At the hybrid DFT (HSE06) level, an O vacancy holding one H in amorphous In-Sn-Zn oxide (In:Sn:Zn = 3:1:2) (mean over sites) (remark: a learned potential made the glass; not checked against measurements) shows a reaction energy per H atom for vacancy filling by H2 gas (negative if favourable), vacancy charge +2 empty and +1 filled, E_F at the conduction band minimum of -0.01 eV.